Calculations on bromine at the iodine position (Br_I) (site 1 of 2) in Y₇RuI₁₂ (R-3, #148) (1 of 24 replaced) with GGA-PBEsol (remark: doubtful: two programs disagree under PBEsol) yield a total spin moment ms of the cell of 1.587 μ_B. With LDA, we obtain for cobalt at the zinc position (Co_Zn) in ilmenite-type zinc metagermanate (R-3, #148) (1 of 8 replaced) a total spin moment ms of the cell of 3 μ_B and a max. atomic spin moment ms of 2.517 μ_B. Calculations on nickel at the zinc position (Ni_Zn) in chalcopyrite zinc silicon diarsenide (I-42d, #122) (1 of 8 replaced) with GGA-PBEsol (remark: doubtful: the moment doesn't fit the electron count, so bands are partly filled on this k-mesh) yield a total spin moment ms of the cell of 1.179 μ_B and a max. atomic spin moment ms of 0.498 μ_B. With r²SCAN, we obtain for the neutral chlorine vacancy (V_Cl) (5-fold site) in CsKCl₂F₂ (I4mm, #107) (calculated in a cell of 30 atoms) a total spin moment ms of the cell of 1 μ_B and a max. atomic spin moment ms of 0.520 μ_B. Calculations on iridium at the zinc position (Ir_Zn) in zinc dioxide (ZnO₂) (Pa-3, #205) (1 of 8 replaced) with LDA yield a total spin moment ms of the cell of 0.997 μ_B and a max. atomic spin moment ms of 0.089 μ_B. Calculations on Mn substituting for Nb in fergusonite LuNbO4 (C2/c) (1 in 4) with GGA-PBEsol yield a total spin moment ms of the cell of 2 μ_B and a max. atomic spin moment ms of 1.500 μ_B. Calculations on Sn substituting for Sb in CdAlSbSe (R3m) (1 in 16) with PBEsol+D3(BJ) (remark: doubtful) yield a total spin moment ms of the cell of 0.003 μ_B and a max. atomic spin moment ms of 0.000 μ_B. Calculations on neutral helium in an interstitial position (Heᵢ) in LiRuF₆ (P312, #149) (calculated in a cell of 24 atoms) with r²SCAN yield a total spin moment ms of the cell of 9 μ_B and a max. atomic spin moment ms of 2.171 μ_B.